Simulation summary

[GFN1-xTB (tight binding)] WSi3C4 (R3m): mean density of states in a window of roughly ±0.2 eV centred on E_F = 0.235 states/eV per atom
[r²SCAN] CsAlAsH (P3m1), +0.8% biaxial strain in the (0001) plane: conduction-band effective mass = 0.20 m₀